DFT-r2SCAN run on monoclinic B₆GdH₂₄K₃ [P2₁/c, No. 14] finished: mean on site force constant (K) = 23 N/m, mean on site force constant (Gd) = 173 N/m, mean on site force constant (B) = 497 N/m, mean on site force constant (H) = 141 N/m
r2SCAN+rVV10 run on tetragonal Cs₃I₆La [P4₂/m, No. 84] finished: mean on site force constant (Cs) = 20 N/m, mean on site force constant (La) = 111 N/m, mean on site force constant (I) = 36 N/m
DFT-r2SCAN run on AuCu3-type Pd₃Sc finished: mean on site force constant (Sc) = 93 N/m, mean on site force constant (Pd) = 120 N/m
DFT-r2SCAN run on orthorhombic BiCl₃O₃Sr₃ [Pnma, No. 62] finished: mean on site force constant (Sr) = 101 N/m, mean on site force constant (Bi) = 317 N/m, mean on site force constant (O) = 158 N/m, mean on site force constant (Cl) = 46 N/m
DFT-r2SCAN run on orthorhombic CdCu₂Nd₂ [Cmmm, No. 65] finished: mean on site force constant (Nd) = 67 N/m, mean on site force constant (Cu) = 68 N/m, mean on site force constant (Cd) = 42 N/m
r2SCAN+rVV10 run on SrCaS2 [P4/nmm] finished: mean on site force constant (Sr) = 103 N/m, mean on site force constant (Ca) = 76 N/m, mean on site force constant (S) = 88 N/m
r2SCAN+rVV10 run on monoclinic C₅H₁₀N₂O [Cc, No. 9] finished: mean on site force constant (C) = 821 N/m, mean on site force constant (H) = 224 N/m, mean on site force constant (O) = 492 N/m, mean on site force constant (N) = 732 N/m
DFT-r2SCAN run on orthorhombic potassium tetrafluorocuprate(II) (K₂CuF₄) [Cmce, No. 64] finished: mean on site force constant (K) = 42 N/m, mean on site force constant (Cu) = 254 N/m, mean on site force constant (F) = 83 N/m